Simulation summary

At the GGA-PBEsol level, the band of the bend of OH bonded to Hf and Si (one mode per cell) at the reacting site before the step O-HfCl3* + H2Se → O-HfCl2(SeH)* + HCl (earlier: HfCl4 binds at O-H and loses Cl as HCl) on α-cristobalite SiO2(101) with 4.9 single silanols per nm² (1.6 nm² cell) (remark: not checked against measurements) shows an IR intensity per cell from the dynamic dipole normal to the surface of 78 km/mol.